Calculated properties

r²SCAN gives a (001)-oriented surface of N2 O1 Zr6 (Pnnm, No. 58) a surface formation energy of 1.9 J/m². r2SCAN+rVV10 gives the (111) surface of Cu3AsO4 (I-42m) (remark: perhaps lowered by a distortion) a surface formation energy of 0.2 J/m². r2SCAN+rVV10 predicts that a (001)-oriented surface of Co1 Ga6 K1 (P4/mmm, No. 123) has a surface formation energy of 0.7 J/m². r2SCAN+D4 predicts that a (11-23)-oriented surface of Al2 S2 Si1 (P-3m1, No. 164) has a surface formation energy of 1.0 J/m². r²SCAN gives a (0001)-oriented surface of As3 Hf6 Rh7 Te4 (R3, No. 146) (remark: may be polar) a surface formation energy of 1.5 J/m². GGA-PBEsol predicts that a (211)-oriented surface of C1 Ir2 W3 Zn1 (Fd-3m, No. 227) has a surface formation energy of 2.6 J/m². r²SCAN gives a (01-12)-oriented surface of Nb3 Os1 Re1 (R-3m, No. 166) a surface formation energy of 3.3 J/m². r2SCAN+rVV10 gives a (321)-oriented surface of In3 Pd2 Rh2 Zn1 (Pn-3m, No. 224) a surface formation energy of 1.5 J/m².